Simulation summary

Within r2SCAN+rVV10, Ni3PtSi4Ge4 (I4/mmm) (remark: doubtful: it includes the strain energy of another functional's geometry) is found to have an energy of mixing from NiSiGe and PtSiGe in the P4/mmm structure of 8.606 meV/atom.